amorphous InGaZnO4 (a-InGaZnO4), Zn atom (bonded to 4 O; to 5 O without the defect; 2.46 Å from the defect) at an O vacancy holding two H (charge +2; as one H on metal and a hydroxyl; the missing O was bonded to 1 In, 1 Ga and 1 Zn; nearest metals Ga at 1.8 Å, In at 2.4 Å, Zn at 2.5 Å, Zn at 3.0 Å and Ga at 3.6 Å) by r2SCAN (remark: such values missed their lab check; a learned potential made the glass) → quadrupole coupling C_Q of ⁶⁷Zn 16.7 MHz, field-gradient asymmetry η 0.69